DFT results

At the PBE level, LiLaBi2O7 in I-4m2 (strained +5.4% in shear between [100] and [001]) shows a strain energy of 2.969 meV per atom and a σ_shear of 1.089 GPa. According to PBEsol, Li5NCl2 in R-3m (+1.5% uniaxial strain along [1-100]) has a total (electronic + ionic) dielectric constant of 10.4.